Calculated properties

Within r2SCAN meta-GGA, Ag2 Al2 C1 Ta2 [P-3m1] is found to have a V/N of 15.5 Å³ per atom.